Ba2SrW2O9 (space group R-3m, No. 166) by MACE-MPA-0+D3(BJ) (machine-learned potential) (remark: doubtful: the cell and its end members may not have kept one structure) => excess enthalpy over a mechanical mixture of R-3m Ba3W2O9 and R-3m Sr3W2O9 -9.279 meV per atom